First-principles data

Compound  Symmetry  Functional  Remark  Magnetization M [μB per atom]
RhBi3  Pnma  DFT-r2SCAN  -  0.00
Mo2IBr6  Cm  DFT-r2SCAN  -  0.00
Rb2CuInCl6  Cmcm  r²SCAN+rVV10  -  0.00
SrNiAs  P63/mmc  DFT-r2SCAN  -  0.08
Cu2Mg2Se2S  R3m  HSEsol  -  0.00
SrGeB2Se6  P1  HSEsol  -  0.00
Ca2NdMn6Si6  I4/mmm  DFT-r2SCAN  4f moments left out  0.00
KReO4  Cmcm  r²SCAN+rVV10  -  0.00
TlInS2  Fd-3m  r²SCAN+rVV10  -  0.00
Zr4Cd2Pb  Cmmm  DFT-r2SCAN  -  0.00
LiCrAs  P4/nmm  DFT-r2SCAN  -  0.00
Cs2NbOBr5  Cmcm  DFT-r2SCAN  -  0.00